G0W0+BSE run on β-HfNBr [R-3m] finished: ground-state direct-exciton binding energy = 0.459 eV, index of refraction at 589 nm (excitons included) = 2.423